Calculated properties

[MACE-MPA-0 (machine-learned potential)] CaIr2C2 (space group Fddd): bulk modulus B0 = 160 GPa
[PET-OMat-S (machine-learned potential)] Nb3Mo3RuRh (space group Pmm2): bulk modulus B0 = 224 GPa
[SevenNet-0 (machine-learned potential)] LaY₂Cu (space group P4/mmm): bulk modulus B0 = 47 GPa
[PET-OMAD-S (machine-learned potential)] ordered Sc₀.₅In₀.₅N (space group Pmmm): bulk modulus B0 = 183 GPa
[HISS] ordered Mg₀.₂₅Hg₀.₅Zn₀.₂₅Te (space group R3m): bulk modulus B0 = 45 GPa
[PBEsol] CoNi₃Ag₂ (space group P2/m): bulk modulus B0 = 174 GPa
[PBEsol] HgPb₂I₃Cl (space group Cm): bulk modulus B0 = 4 GPa
[HSE06] Y₄PdZn (space group P4/mmm): bulk modulus B0 = 57 GPa
[SevenNet-l3i5 (machine-learned potential)] Mg₄NiZn₃ (space group P4/mmm) (remark: doubtful: it relaxed to a cell whose proportions differ from the given one's by over 8%): bulk modulus B0 = 56 GPa
[PBEsol] ScBiAl₂O₆ (space group R3): bulk modulus B0 = 169 GPa
[r2SCAN] ordered In₀.₅Al₀.₅As₀.₂₅Sb₀.₇₅ (space group P-4m2): bulk modulus B0 = 53 GPa
[MACE-MPA-0 (machine-learned potential)] MnCo₅Pd₂ (space group I4/mmm): bulk modulus B0 = 164 GPa
[MACE-MPA-0+D3(BJ) (machine-learned potential)] SrCd₂TeO₆ (space group R-3): bulk modulus B0 = 107 GPa
[PBEsol] ScPtZn (space group I4mm): bulk modulus B0 = 135 GPa
[PET-OMat-S (machine-learned potential)] Al₃NPAs (space group Imm2): bulk modulus B0 = 95 GPa
[PET-OMAD-S (machine-learned potential)] PbAgBi (space group P6₃mc): bulk modulus B0 = 47 GPa